Calculated properties

At the harmonic transition-state theory on r2SCAN+rVV10//rev-vdW-DF2 level, the reaction CCHCHCCCHO* + O* → CCHCHCCCO* + OH* on Mo(111) (remark: the same calculation in rev-vdW-DF2 missed its lab check on barriers) shows a log10 of the forward reaction rate per site in s⁻¹ at unit coverages and 200 °C of -0.1, a log10 of the forward reaction rate per site in s⁻¹ at unit coverages and 300 °C of 2.3, a log10 of the forward reaction rate per site in s⁻¹ at unit coverages and 400 °C of 3.9 and a log10 of the site-normalized backward rate constant in s⁻¹ at unit coverages, 300 °C of 4.2.

According to harmonic transition-state theory on optB88-vdW//rev-vdW-DF2, CH<sub>3</sub>C(CH<sub>2</sub>)CH<sub>3</sub>(a) → CH<sub>3</sub>C(CH<sub>2</sub>)CH<sub>2</sub>(a) + H(a) on NiAl(110)-Al/Ni (remark: the same calculation in rev-vdW-DF2 missed its lab check on barriers) has a log10(k<sub>1</sub>/s⁻¹), forward step, T = 200 °C of 3.4, a log10(k<sub>1</sub>/s⁻¹), forward step, T = 300 °C of 4.8, a log10(k<sub>1</sub>/s⁻¹), forward step, T = 400 °C of 5.9, a log10 of the site-normalized backward rate constant in s⁻¹ at unit coverages, 300 °C of 7.9 and a log10 of the reactive sticking coefficient at 300 °C of -6.2.

According to harmonic transition-state theory on rev-vdW-DF2, the reaction CoCp2* → Co(Cp)* + (Cp)* on Al/Co-terminated CoAl(110) (remark: this method missed its lab check on barriers; the program warned about an electronic state; the saddle has no imaginary mode on a rigid slab; DFT didn't follow the whole path) has a log10(k<sub>1</sub>/s⁻¹), forward step, T = 200 °C of 2.9, a log10(k<sub>1</sub>/s⁻¹), forward step, T = 300 °C of 4.6 and a log10(k<sub>1</sub>/s⁻¹), forward step, T = 400 °C of 5.7.

According to harmonic transition-state theory on RPBE//rev-vdW-DF2, the decomposition of adsorbed Al(N(CH<sub>3</sub>)<sub>2</sub>)F<sub>2</sub> to adsorbed AlF<sub>2</sub> and N(CH<sub>3</sub>)<sub>2</sub> on aluminum-terminated RuAl(100) has a log10(k<sub>1</sub>/s⁻¹), forward step, T = 200 °C of 0.6, a log10(k<sub>1</sub>/s⁻¹), forward step, T = 300 °C of 2.8, a log10(k<sub>1</sub>/s⁻¹), forward step, T = 400 °C of 4.4, a log10 of the site-normalized backward rate constant in s⁻¹ at unit coverages, 300 °C of 10.6 and a log10 of the reactive sticking coefficient at 300 °C of -0.1.